Calculated properties

| Crystal | Case | Method | Remark | ¹⁷O C_Q [MHz] |
|---|---|---|---|---|
| amorphous indium gallium oxide with an atomic In:Ga ratio of 1:5 | O atom (bonded to 1 In and 2 Ga at 1.86 to 2.09 Å), pristine structure from quench run 3 | r²SCAN with semicore states | such values missed their lab check; a learned potential made the glass | 7.00 |
| amorphous Ga-Zn oxide (Ga:Zn = 2:1) | O atom (bonded to 2 Ga and 1 Zn at 1.81 to 1.99 Å) (the higher in coupling of 2 such), defect-free, quenched sample 6 | LAK on r²SCAN geometries | such values missed their lab check; a learned potential made the glass; the sign means little, as η is near 1 | 4.05 |